Within M06-SX, trigonal V2Sn3Se10 (space group P-3m1, no. 164) (at 8 gigapascals) is found to have a largest spin moment on one atom of 1.472 μB.
Within HSE06, cubic RbKCdTe (space group F-43m, no. 216) is found to have a volume of 39.6 Å³/atom.
KAgH3 (space group I4/mmm) was studied in PET-OMat-S (machine-learned potential), where its volume equals 14.1 Å³/atom.
Within r2SCAN, rhombohedral GeSi12C (space group R3m, no. 160) (+1.5% (0001) biaxial strain) is found to have a strain normal to the (0001) plane of -0.581 %.
Within PBEsol, hexagonal YAuO2 (space group P6_3/mmc, no. 194) is found to have a volume of 16.2 Å³/atom.
Within r2SCAN, trigonal Cd4Sn2S3Te3 (space group P3m1, no. 156) is found to have a density of states within about 0.4 eV of the Fermi level of 0.155 states/eV per atom.
trigonal W2VTe4Se2 (space group P3m1, no. 156) was studied in r2SCAN+rVV10, where its largest spin moment on one atom equals 1.268 μB.
Within r2SCAN, trigonal PdNiIn2Bi (space group P3m1, no. 156) (+1.5% (10-10) biaxial strain) is found to have a density of states within about 0.2 eV of the Fermi level of 0.473 states/eV per atom and a mean in-plane stress, positive in tension of 1.134 GPa.
tetragonal Hf4Nb4Mo (space group I4/mmm, no. 139) (uniaxially strained by +2.4% along [100], zero transverse strain) was studied in PBEsol, where its density of states within about 0.2 eV of the Fermi level equals 1.475 states/eV per atom, its energy relative to the unstrained cell equals 6.788 meV/atom and its uniaxial stress, positive in tension equals 4.890 GPa.
Within HSE06, GaAl4N2P3 (space group R3m) (+1.6% biaxial strain in the (10-10) plane, other dimensions held) is found to have a calculated band gap of 0.19 eV.
Within LDA, Zr2TiS6 (space group P-31m) is found to have a shear modulus (Hill average) of 34.20 GPa, a Young's modulus (Hill average) of 82.50 GPa, an elastic constant C11 of 153.4 GPa, an elastic constant C12 of 32.99 GPa and an elastic constant C13 of 10.91 GPa.
Within HSE06+D3, triclinic C8H9ClN2O3 (space group P-1, no. 2) is found to have a volume of 10.3 Å³/atom.